1. TaHf3O6 [Cmm2, no. 35]: r2SCAN ΔEf -3.06 eV atom⁻¹
2. Mg2Dy15I16Cl31 [P1, no. 1]: optB86b-vdW ΔEf -2.04 eV atom⁻¹
3. Ca3LaO4 [Pm-3m]: r2SCAN ΔEf -3.08 eV atom⁻¹
4. Hf3Si4Se2 [I4/mmm, no. 139]: r2SCAN+rVV10 ΔEf -0.89 eV atom⁻¹
5. W3InO6 [P-1, no. 2]: r2SCAN ΔEf -1.73 eV atom⁻¹
6. V6Sr4Ba6O25 [P1, no. 1]: r2SCAN ΔEf -3.10 eV atom⁻¹
7. CsAsO3 [P21/c, no. 14]: r2SCAN+rVV10 ΔEf -1.72 eV atom⁻¹
8. PtRbCs3Te [Pmn21, no. 31]: r2SCAN+rVV10 ΔEf -0.66 eV atom⁻¹
9. TaTiBaKO6 [R3m, no. 160]: r2SCAN ΔEf -3.16 eV atom⁻¹
10. PdZn15Te15 [Pmn21, no. 31]: r2SCANh ΔEf -0.58 eV atom⁻¹
11. Be3MgTeSe3 [Pmn21, no. 31]: r2SCAN ΔEf -0.90 eV atom⁻¹
12. Cu2Mn3As3O12 [C2/c, no. 15]: r2SCAN+U ΔEf -1.59 eV atom⁻¹
13. TiSnO4 [Cmmm]: r2SCAN ΔEf -2.57 eV atom⁻¹
14. MoO2 [I4/m, no. 87]: r2SCAN ΔEf -2.01 eV atom⁻¹; vs lab value: MoO2 (P21/c): formation enthalpy -588.9 kJ/mol (298 K)
15. SnPbV2Ti7C8 [P3m1, no. 156]: r2SCAN ΔEf -0.76 eV atom⁻¹
16. V3RhZn2O8 [R-3m, no. 166]: r2SCAN ΔEf -2.09 eV atom⁻¹
17. Al2InCl7 [C2, no. 5]: r2SCAN ΔEf -1.64 eV atom⁻¹
18. Ni2NaTe3 [P63/mmc, no. 194]: r2SCAN ΔEf -0.37 eV atom⁻¹
19. ZrAlLaSrO6 [R3, no. 146]: r2SCAN ΔEf -3.56 eV atom⁻¹
20. KPb7Ti15TcO40 [Cm]: r2SCANh ΔEf -2.75 eV atom⁻¹
21. Ca2AlNbO6 [P21/c]: HSE06 ΔEf -3.10 eV atom⁻¹
22. Sn2Mg6NaK2RbO12 [Cmcm, no. 63]: r2SCAN+rVV10 ΔEf -2.42 eV atom⁻¹
23. AlAc2P3 [Pnma, no. 62]: r2SCAN ΔEf -1.41 eV atom⁻¹
24. rock-salt ZrC: LDA ΔEf -0.93 eV atom⁻¹; vs lab value: formation enthalpy -184.6 kJ/mol, or -0.9566 eV/atom (cubic, NaCl-type)
25. Hf2TaNbC4 [I-4m2]: r2SCAN ΔEf -0.90 eV atom⁻¹
26. wadsleyite-type Mn2GeO4: r2SCAN+U ΔEf -2.01 eV atom⁻¹
27. TcYSi3 [I4mm, no. 107]: r2SCAN ΔEf -0.52 eV atom⁻¹
28. V2Mg3O8 [Cmce, no. 64]: r2SCAN+U ΔEf -2.77 eV atom⁻¹
29. SnRh2Ac [Cmcm, no. 63]: r2SCAN ΔEf -0.73 eV atom⁻¹
30. ZrHf2Ge3Sb2Te [P4/nmm, no. 129]: r2SCAN+rVV10 ΔEf -0.68 eV atom⁻¹
31. Ga4La2O9 [Pnma, no. 62]: r2SCANh ΔEf -2.62 eV atom⁻¹
32. Mn2As2O7 [C2, no. 5]: r2SCAN ΔEf -1.64 eV atom⁻¹